DFT results

| Crystal | Case | Theory | Remark | Result |
|---|---|---|---|---|
| a-GaZnO (Ga:Zn = 2:1) | Zn atom (bonded to 6 O; 3.85 Å from the defect) at an O vacancy (charge +2; the missing O was bonded to 3 Ga and 1 Zn; nearest metals Ga at 2.4 Å, Ga at 2.4 Å, Ga at 2.5 Å, Zn at 2.7 Å and Zn at 3.0 Å) | r2SCAN meta-GGA | such values missed their lab check; a learned potential made the glass; includes a lasting rearrangement of the glass; the sign means little, as η is near 1 | C_Q(⁶⁷Zn) 14.9 MHz; EFG asymmetry parameter η 0.98 |
| amorphous In-Ga-Zn oxide (In:Ga:Zn = 2:3:1) | Zn atom (bonded to 4 O; 2.79 Å from the defect) at an O vacancy (charge +2; the missing O was bonded to 1 In and 2 Ga; nearest metals Ga at 2.3 Å, Ga at 2.4 Å, In at 2.6 Å, Zn at 2.8 Å and Ga at 3.1 Å) | LAK on r²SCAN geometries | such values missed their lab check; a learned potential made the glass; includes a lasting rearrangement of the glass | C_Q(⁶⁷Zn) 18.0 MHz |
| amorphous mixed oxide of indium, gallium and zinc in the atomic proportions 2:1:3 | Zn atom (bonded to 4 O; 2.61 Å from the defect) (the higher in coupling of 2 such) at an O vacancy holding two H (charge +2; as one H on metal and a hydroxyl; the missing O was bonded to 3 In and 1 Zn; nearest metals In at 2.0 Å, Zn at 2.3 Å, In at 2.4 Å, In at 2.8 Å and Zn at 2.8 Å) | HSE06 on r²SCAN geometries | such values missed their lab check; a learned potential made the glass; the sign means little, as η is near 1 | C_Q(⁶⁷Zn) -30.8 MHz |
| a-InZnO (In:Zn = 1:1) | Zn atom (bonded to 4 O; 3.68 Å from the defect) at an O vacancy holding one H (charge +1; as H on metal; the missing O was bonded to 1 In and 2 Zn; nearest metals Zn at 1.7 Å, Zn at 1.9 Å, In at 2.2 Å, Zn at 3.3 Å and Zn at 3.5 Å) | HSE06 on r²SCAN geometries | such values missed their lab check; a learned potential made the glass | C_Q(⁶⁷Zn) 25.5 MHz |